Computed values

Compound	Space group	Method	Result
Zr₃S₂	R32, rhombohedral	r²SCAN	density 5.55 g/cm³; cohesive energy 5.82 eV/atom; states at Fermi level 0.361 per eV per atom
La2Rh2Au	Cmmm	anisotropic Eliashberg theory in r2SCAN	superconducting temperature by anisotropic Eliashberg theory in r2SCAN 2.6 K